compound; case; functional; remark; tr(ε_∞)/3
Hf0.5Zr0.5O2 in the polar orthorhombic Pca2_1 structure with W replacing 12.5% of the cations and 6.25% of the cation sites left empty for charge compensation; 0 GPa, Zr14Hf12W4O64 quasirandom supercell, single configuration; r2SCAN; "not checked against measurements; the polar phase is strongly distorted"; 4.87
Yb-substituted polar orthorhombic Hf0.5Zr0.5O2 with Yb on 18.8% of cation sites and 4.69% of the O sites vacant to compensate it; 0 GPa, Hf13Zr13Yb6O61 quasirandom supercell, single configuration; r2SCAN; "not checked against measurements; the polar phase is strongly distorted"; 4.64